Computed values

* Ni2AuInBi (P3m1), neutral Ni vacancy (next to 3 Au, 2 Bi, 3 In and 3 Ni), 30-atom cell: DFT-PBEsol mean outward NN displacement Δr around the defect -0.036 Å, maximum host-atom displacement 0.130 Å
* rhombohedral CdZnTeSe (R3m, No. 160): MACE-MPA-0+D3(BJ) (machine-learned potential) average volume per atom 28.7 Å3/atom
* CaF2-type cobalt disilicide, (110) surface plane, t_film = 11.3 Å: DFT-PBE E_vac − E_F 4.93 eV; vs measured: CoSi2 (Fm-3m): work function 4.4 eV (approximate mid-value of reported values)
* cubic CoCuRh4O8 (F-43m, No. 216): CHGNet 0.3.0 (machine-learned potential) transverse wave speed c_T in a polycrystalline solid 2.034 km s⁻¹, Debye temperature derived from elastic moduli 303.8 K
* triclinic Zn6SeTe5 (P1, No. 1): HSE06@PBE computed band gap 2.01 eV
* hexagonal TiO (titanium(II) oxide) (P-6m2, No. 187), (11-20) surface plane, t_film = 4.2 Å: PBEsol+U mean density of states in a window of roughly ±0.2 eV centred on E_F 1.084 states/eV per atom
* L12 Fe3Ge, (111) surface plane, t_film = 8.3 Å: DFT-PBE net magnetic moment μ 1.65 μB/atom
* monoclinic ZrTiS4 (P2_1/m, No. 11): DFT-HSE06 computed widest DOS gap near the Fermi level E_F 1.321 eV, computed E_LUMO − E_HOMO 1.321 eV
* tetragonal Cd5S3Se2 (I-4m2, No. 119), (100) surface plane, t_film = 8.4 Å: DFT (LDA) conduction band minimum below the vacuum level 4.53 eV
* L12 Pd3Fe: LDA (VWN) mean density of states in a window of roughly ±0.4 eV centred on E_F 1.088 states/eV per atom, spin polarization around the Fermi energy -44.80 %, maximum atom-resolved spin moment 3.263 μB; vs measured: ordered moment 2.86 μB (for Fe, ordered alloy, neutron diffraction)
* TaWN2 (P-6m2), (11-20) surface, 8.7 Å film: rev-vdW-DF2 mean density of states in a window of roughly ±0.2 eV centred on E_F 0.339 states/eV per atom
* GaAlP2 (P3m1), Cd substituting for Ga, 1 in 9: DFT-PBE (remark: doubtful) total spin magnetic moment of the cell 0.375 μB, maximum atom-resolved spin moment 0.031 μB
* TaNbN2 (Amm2): DFT-PBE formation energy per atom -1.15 eV atom⁻¹
* SnPbSeTe (P4/nmm): DFT-r2SCAN lattice parameter a 4.434 Å, c lattice constant 12.59 Å, calculated density 7.142 g/cm³, average nearest-neighbor distance 3.025 Å, shortest interatomic contact 2.913 Å
* ε-FeSi (P213), Mn substituting for Fe, 1 in 16: DFT-r2SCAN (remark: doubtful: the moment doesn't fit the electron count, so bands are partly filled on this k-mesh) total spin magnetic moment of the cell 17.57 μB, maximum atom-resolved spin moment 2.653 μB
* Sr3CaZn2N4 (Amm2): MACE-MPA-0 (machine-learned potential) bulk elastic modulus 67 GPa